First-principles data

Task: estimate the PBEsol on HSE06 geometries result for Sb_N in β-Si₃N₄ in P6₃/m (charge +1, spin 1/2, on the N site with 3 Si at a mean 1.74 Å, about Cs symmetry, nucleus: N with 3 Si at 1.75 to 1.76 Å, 2.69 Å from the atom with the most spin, mean of 2 alike) (remark: this charge is never the stable one).
Answer: isotropic part of the nitrogen-14 hyperfine tensor 20.4 MHz, dipolar hyperfine coupling T of ¹⁴N (A∥ = A_iso + 2T) 6.01 MHz, ¹⁴N NQCC -1.87 MHz and atomic spin population (Voronoi partitioning) 0.121 electrons